crystal & functional & remark & result \\
\hline
cubic vanadium nitride (100)/cubic chromium nitride (100) & r2SCAN+rVV10 with HSE06 band edges & this method failed a lab check: a barrier's change between two metals on one substrate & n-SBH 0.38 eV; p-SBH 1.24 eV \\
gallium nitride channel with a scandium disilicate dielectric & r2SCAN with hybrid band edges & a learned potential made the glass & valence-band offset ΔEv (hole barrier) 1.577 eV \\
PtSSe/molybdenum disulfide bilayer & r2SCAN+rVV10 & - & interlayer binding energy 16.05 meV/Å²; interlayer spacing 3.512 Å; interface dipole -0.034 eV \\
rhenium diboride-type rhenium diboride (11−20) with a lead(111) overlayer & r2SCAN+rVV10 & - & W_sep 2.12 J m⁻²; effective work of adhesion min(W_sep, 2γ_metal) 0.93 J m⁻²; contact angle (CA) 0 °; interfacial separation 2.27 Å \\
trigonal CaMg2Sb2(0001)/tetragonal barium trisulfide (101) interface & r2SCAN+rVV10 with HSE06 band edges & - & valence band lineup (film measured from the substrate) 1.48 eV; conduction band lineup (film measured from the substrate) 0.20 eV \\
Ia-3 Dy2O3(110) on Fm-3m MgO(100) & r2SCAN+rVV10 & - & W_sep 0.97 J m⁻²; shortest interatomic distance across the interface 2.10 Å; interface dipole -0.32 eV \\
junction between β-Ga1.5Al0.5O3 and β-In0.5Al1.5O3, (−201) orientation, at the in-plane lattice constant of β-In0.5Al1.5O3 & a dielectric-dependent hybrid+SOC & - & conduction band lineup (second layer measured from the first layer) 0.667 eV; calculated Eg(first layer) 5.359 eV; calculated Eg(second layer) 6.111 eV \\
β′-NbRu(111) on top of rhombohedral KPrS2(10-14) & r2SCAN+rVV10 & - & shortest interatomic distance across the interface 2.42 Å; interface dipole 1.50 eV \\
junction between yttrium scandate and strontium stannate, (001) orientation, at the in-plane lattice constant of KNbO3 & a dielectric-dependent hybrid+SOC & - & valence band lineup (first layer measured from the second layer) 0.777 eV; calculated Eg(first layer) 6.505 eV; calculated Eg(second layer) 4.494 eV \\
hexagonal niobium gallium carbide (0001) on top of trigonal silica(10-10) & r2SCAN+rVV10 & - & shortest interatomic distance across the interface 2.23 Å \\
Cmce P(010) on P21/c ZrO2(11-1) & r2SCAN+rVV10 with HSE06 band edges & - & valence band lineup (film measured from the substrate) 3.22 eV; conduction band lineup (film measured from the substrate) -1.59 eV \\
crystalline TaWN2 on an alumina substrate, interfacial oxygen 2 nm⁻² & DFT (r2SCAN) & a learned potential made the glass & work function of the separated electrode 5.456 eV; work per unit area to separate the interface without relaxation 1.523 J m⁻² \\
hexagonal Ru7B3(10-10) on top of silica(100) (I-42d) & r2SCAN+rVV10 & - & shortest interatomic distance across the interface 1.41 Å \\
antiperovskite Sr3BiN(110) on top of tetragonal InGaSb2(100) [zincblende (110)] & r2SCAN+rVV10 & - & W_sep 0.73 J m⁻²; shortest interatomic distance across the interface 2.14 Å; interface dipole -2.81 eV \\
trigonal praseodymium oxysulfide (0001) on top of tetragonal Ba2HfS4(001) & r2SCAN+rVV10 & - & W_sep 0.70 J m⁻²; shortest interatomic distance across the interface 2.57 Å; interface dipole 0.21 eV \\
fcc copper(100)/cubic magnesium selenide (100) & r2SCAN+rVV10 with HSE06 band edges & this method failed a lab check: a barrier's change between two metals on one substrate & n-SBH 0.49 eV; p-SBH 2.05 eV \\
amorphous Nd2Ti2O7 on monolayer WSe2 & DFT (r2SCAN) & a learned potential made the glass; this method failed its lab check & gate dielectric density 5.272 g cm⁻³; ε_inf (insulator) 4.298 \\
tetragonal hafnium dihydride (101)/triclinic CaGe2O5(100) & r2SCAN+rVV10 with HSE06 band edges & this method failed a lab check: a barrier's change between two metals on one substrate & n-SBH 0.51 eV; p-SBH 4.16 eV \\
largely disordered Ru3Pb on an alumina substrate, interfacial oxygen 4.5 nm⁻² & r2SCAN with HSE06 band edges & a learned potential made the glass; doubtful & p-SBH 3.103 eV \\
junction between potassium tantalate and silver tantalate, (001) orientation, at the in-plane lattice constant of SrTiO3 & a dielectric-dependent hybrid+SOC & - & valence band lineup (first layer measured from the second layer) -0.766 eV; calculated Eg(first layer) 3.854 eV; calculated Eg(second layer) 3.285 eV \\
gallium nitride (0001) covered by gold & DFT (r2SCAN) & - & specific interfacial energy 1.05 J m⁻² \\
tetragonal strontium hydride chloride (001)/monoclinic V2Se9(110) interface & r2SCAN+rVV10 with HSE06 band edges & - & valence band lineup (film measured from the substrate) -0.95 eV; conduction band lineup (film measured from the substrate) 2.56 eV \\
cubic barium sulfide (100)/rhombohedral TlErS2(0001) interface & r2SCAN+rVV10 with HSE06 band edges & 4f levels left out & valence band lineup (film measured from the substrate) -1.04 eV; conduction band lineup (film measured from the substrate) 0.21 eV \\
α-Ga2O3(0001) covered by zinc & r2SCAN with HSE06 band edges & this method failed its lab check & n-SBH 0.51 eV; p-SBH 4.12 eV \\
tetragonal Cu2ZnSiTe4(001) on top of orthorhombic bismuth indate (110) & r2SCAN+rVV10 & - & W_sep 0.45 J m⁻²; shortest interatomic distance across the interface 2.01 Å; interface dipole 1.29 eV \\
hexagonal vanadium aluminum carbide (0001) on top of orthorhombic tantalum(V) nitride (110) & r2SCAN+rVV10 & this method failed a lab check: work of separation & W_sep 3.36 J m⁻² \\
indium arsenide (001) covered by V3Pd & DFT (r2SCAN) & - & specific interfacial energy 0.65 J m⁻² \\
zinc blende-type boron arsenide (110) with a CuAu(101) overlayer & r2SCAN+rVV10 & - & interfacial separation 1.94 Å \\
zinc telluride (001) covered by V3Rh & r2SCAN with HSE06 band edges & this method failed its lab check & n-SBH 1.33 eV; p-SBH 0.63 eV \\
two-layer TaNi2S3 slab & r2SCAN+rVV10 & - & kn 69.1 GPa/nm; shear-mode force constant per unit area 16.8 GPa/nm; vertical separation Δz from the lower layer's top atom to the upper layer's bottom atom 2.694 Å \\
Zn(0001) on YAlO3(001) (orthorhombic perovskite structure) & r2SCAN+rVV10 & - & interfacial separation 2.39 Å \\
amorphous Sc0.7Y0.3O1.5 on GaN & r2SCAN with hybrid band edges & a learned potential made the glass; this method failed a lab check: barrier for electrons & conduction-band offset ΔEc (insulator relative to the semiconductor) 1.578 eV \\